Cs$_{2}$CO$_{3}$ (space group P2$_{1}$/c, no. 14), (100) surface by band alignment in G0W0 (on r2SCAN's bands) => ionisation energy by G0W0 at the most stable face 5.97 eV, electron affinity by G0W0 at the most stable face -0.66 eV
InAuBa$_{2}$O$_{4}$ (space group P4/mmm, no. 123), (110) surface by band alignment in G0W0 (on r2SCAN's bands) => ionisation energy by G0W0 at the most stable face 6.02 eV, electron affinity by G0W0 at the most stable face 2.79 eV
TiBa$_{3}$O$_{5}$ (space group I4/mcm, no. 140), (101) surface by band alignment in G0W0 (on r2SCAN's bands) (remark: about 2.0 eV less on a face of like energy) => ionisation energy by G0W0 at the most stable face 5.44 eV, electron affinity by G0W0 at the most stable face 0.70 eV
Ba3Sr4O7 (space group R-3m), (01-114) surface by band alignment in G0W0 (on r2SCAN's bands) => ionisation energy by G0W0 at the most stable face 5.06 eV, electron affinity by G0W0 0.37 eV
Ga$_{2}$GeTe (space group I$\bar{4}$2d, no. 122), (110) surface by band alignment in G0W0 (on r2SCAN's bands) => ionisation energy by G0W0 at the most stable face 5.38 eV, electron affinity by G0W0 4.20 eV
pyrochlore Ti$_{2}$Tb$_{2}$O$_{7}$, (110) surface by band alignment in G0W0 (on r2SCAN's bands) (remark: 4f levels left out) => ionisation energy by G0W0 at the most stable face 7.21 eV, electron affinity by G0W0 2.39 eV
GaCsS$_{3}$ (space group P2$_{1}$/c, no. 14), (110) surface by band alignment in G0W0 (on r2SCAN's bands) (remark: about 0.7 eV more on a face of like energy) => ionisation energy by G0W0 at the most stable face 5.95 eV, electron affinity by G0W0 1.33 eV
chalcopyrite MgSiAs2 (space group I-42d), (110) surface by band alignment in G0W0 (on r2SCAN's bands) => ionisation energy by G0W0 at the most stable face 6.03 eV, electron affinity by G0W0 3.93 eV